At the PBEsol level, CrWN2 in No. 160 (up-up-down magnetic order) shows a density of states within about 0.4 eV of the Fermi level of 0.507 states/eV per atom, a spin polarisation near the Fermi level of -12.41 % and a largest spin moment on one atom of 2.393 μB.